Simulation summary

Compound; Space group; System; Functional; Result
Ge₄Ni₃TiY₂; C222; -; r²SCAN+rVV10+SOC; density of states within about 0.4 eV of the Fermi energy 0.452 states/eV per atom
C₆Nb₂Sc₃Ta(010); C2/m; 4.8 Å film; rev-vdW-DF2; WF 4.1 eV
B2 AlIr; -; lithium-for-iridium substitution (LiIr), 1 in 16; AM05; density of states within about 0.4 eV of the Fermi energy 0.191 states/eV per atom
La3NbO7; Cmcm; Ce substituting for La (4-fold site), 1 in 12; DFT-r2SCAN; maximum spin magnetic moment on a single atom 0.934 μ_B